Calculated properties

PBE predicts that anatase titanium dioxide (uniaxially strained by -0.5% along [110]) has a static dielectric constant of 57.2. Experiment gives unstrained TiO2 (anatase, I41/amd) a static permittivity of 31 (average over directions). LDA gives rock-salt LiBr (space group Fm-3m) a static dielectric constant of 11.6. When it is measured, the static permittivity is 13.25. PBEsol gives AlBN$_2$ (space group Cm, No. 8) (biaxial ε$_∥$ = -1.6%, (100) plane) a static dielectric constant of 9.3. PBE gives ordered Al$_{0.75}$In$_{0.25}$As (space group P$\bar{4}$3m, No. 215) (uniaxially strained by -0.5% along [110]) (remark: doubtful) a static dielectric constant of 13.1.